| formula | symmetry | case | theory | remark | result |
|---|---|---|---|---|---|
| tetragonal ordered CdSe0.5Te0.5 | P-4m2, #115 | -2.25% strain along [001], no Poisson relaxation | hybrid DFT (HSE06) | - | theoretical band gap 1.40 eV |
| rhombohedral ordered In0.5Ga0.5As0.25P0.75 | R3m, #160 | - | LAK | - | theoretical lowest direct bandgap 0.726 eV |
| trigonal HfZrPtSe6 | P3m1, #156 | [11-20]–[1-100] shear strain: +2.25% | HSEsol | - | theoretical band gap 0.48 eV |
| trigonal CaMg2Bi2 | P-3m1, #164 | external pressure of 1 GPa | DFT (r2SCAN) | without LO-TO splitting | top zone-centre optical mode 246 cm⁻¹ |